First-principles data

DFT (r2SCAN) run on YSc2Zn6 (P6/mmm) finished: interband ε2 (3 eV) = 7.2, interband ε2 (5 eV) = 11
DFT (r2SCAN) run on Y4GeAs3 (Pm-3m, #221) finished: interband ε2 (0.5 eV) = 29, interband ε2 (0.75 eV) = 22, interband ε2 (1 eV) = 9.7, interband ε2 (1.25 eV) = 8.9, interband ε2 (1.5 eV) = 9.1, interband ε2 (2 eV) = 7.8
DFT (r2SCAN) run on NbAuAl (I4mm, #107) finished: interband ε2 (0.5 eV) = 30, interband ε2 (0.75 eV) = 36, interband ε2 (1 eV) = 31, interband ε2 (1.25 eV) = 33, interband ε2 (1.5 eV) = 30, interband ε2 (2 eV) = 23
DFT (r2SCAN) run on β1-divanadium hydride finished: interband ε2 (3 eV) = 22, interband ε2 (5 eV) = 7.6
DFT (r2SCAN) run on BaCoZn2Ga (P4/mmm, #123) finished: interband ε2 (3 eV) = 15, interband ε2 (5 eV) = 7.0
DFT (r2SCAN) run on Ba3Pt4Sn4 (Immm, #71) finished: interband ε2 (3 eV) = 6.7, interband ε2 (5 eV) = 5.5
DFT (r2SCAN) run on HfCo7 (P4/mmm, #123) finished: interband ε2 (3 eV) = 17, interband ε2 (5 eV) = 7.1
DFT (r2SCAN) run on MgIn4Sn5 (P4/mmm, #123) finished: interband ε2 (0.5 eV) = 126, interband ε2 (0.75 eV) = 53, interband ε2 (1 eV) = 48, interband ε2 (1.25 eV) = 45, interband ε2 (1.5 eV) = 32, interband ε2 (2 eV) = 19
DFT (r2SCAN) run on Ca2Ag2Si (Immm, #71) finished: interband ε2 (3 eV) = 7.1, interband ε2 (5 eV) = 5.0
DFT (r2SCAN) run on CuAgAl (I4mm, #107) finished: interband ε2 (0.5 eV) = 13, interband ε2 (0.75 eV) = 20, interband ε2 (1 eV) = 37, interband ε2 (1.25 eV) = 35, interband ε2 (1.5 eV) = 17, interband ε2 (2 eV) = 11
DFT (r2SCAN) run on Ba3Zn2Ge4 (C2/m, #12) finished: interband ε2 (0.5 eV) = 8.9, interband ε2 (0.75 eV) = 14, interband ε2 (1 eV) = 19, interband ε2 (1.25 eV) = 14, interband ε2 (1.5 eV) = 11, interband ε2 (2 eV) = 16
DFT (r2SCAN) run on Tb2Au2Sn (P4/mbm, #127) finished: interband ε2 (0.5 eV) = 41, interband ε2 (0.75 eV) = 50, interband ε2 (1 eV) = 36, interband ε2 (1.25 eV) = 29, interband ε2 (1.5 eV) = 26, interband ε2 (2 eV) = 24
DFT (r2SCAN) run on MgPt4CuAl2 (R-3m) finished: interband ε2 (0.5 eV) = 33, interband ε2 (0.75 eV) = 13, interband ε2 (1 eV) = 14, interband ε2 (1.25 eV) = 11, interband ε2 (1.5 eV) = 11, interband ε2 (2 eV) = 8.9
DFT (r2SCAN) run on Ba2Pt2Ga (C2/c, #15) finished: interband ε2 (0.5 eV) = 52, interband ε2 (0.75 eV) = 42, interband ε2 (1 eV) = 38, interband ε2 (1.25 eV) = 26, interband ε2 (1.5 eV) = 23, interband ε2 (2 eV) = 16
DFT (r2SCAN) run on Ti4C2AsS (P-6m2, #187) finished: interband ε2 (3 eV) = 12, interband ε2 (5 eV) = 12
DFT (r2SCAN) run on Ca2Pd3Ga4Sn (P-4m2, #115) finished: interband ε2 (0.5 eV) = 73, interband ε2 (0.75 eV) = 63, interband ε2 (1 eV) = 37, interband ε2 (1.25 eV) = 22, interband ε2 (1.5 eV) = 18, interband ε2 (2 eV) = 9.8
DFT (r2SCAN) run on TiTaSi2Sb2 (P4mm, #99) finished: interband ε2 (0.5 eV) = 27, interband ε2 (0.75 eV) = 16, interband ε2 (1 eV) = 20, interband ε2 (1.25 eV) = 15, interband ε2 (1.5 eV) = 15, interband ε2 (2 eV) = 18
DFT (r2SCAN) run on Y2ScAuN (P4/mmm, #123) finished: interband ε2 (0.5 eV) = 20, interband ε2 (0.75 eV) = 21, interband ε2 (1 eV) = 18, interband ε2 (1.25 eV) = 16, interband ε2 (1.5 eV) = 13, interband ε2 (2 eV) = 13
DFT (r2SCAN) run on YPdPtZn (R3m, #160) finished: interband ε2 (3 eV) = 9.7, interband ε2 (5 eV) = 5.2
DFT (r2SCAN) run on LaPd2SnSb (P4/nmm, #129) finished: interband ε2 (3 eV) = 12, interband ε2 (5 eV) = 8.1
DFT (r2SCAN) run on Sr3Ga2Sn4 (C2/m, #12) finished: interband ε2 (3 eV) = 18, interband ε2 (5 eV) = 5.3
DFT (r2SCAN) run on Sc5HfN6 (C2/m) finished: interband ε2 (3 eV) = 5.6, interband ε2 (5 eV) = 5.8
DFT (r2SCAN) run on ScMgMo (P4/nmm, #129) finished: interband ε2 (0.5 eV) = 77, interband ε2 (0.75 eV) = 60, interband ε2 (1 eV) = 43, interband ε2 (1.25 eV) = 37, interband ε2 (1.5 eV) = 28, interband ε2 (2 eV) = 22
DFT (r2SCAN) run on ZrTiNi (P4/nmm, #129) finished: interband ε2 (0.5 eV) = 23, interband ε2 (0.75 eV) = 24, interband ε2 (1 eV) = 36, interband ε2 (1.25 eV) = 35, interband ε2 (1.5 eV) = 33, interband ε2 (2 eV) = 22